Fe-Pt-Ni compound Fe₅Pt₄Ni (P4/mmm, #123), -0.75% uniaxial strain along [001] | DFT (r2SCAN) | magnetic moment per atom 1.78 μ_B/atom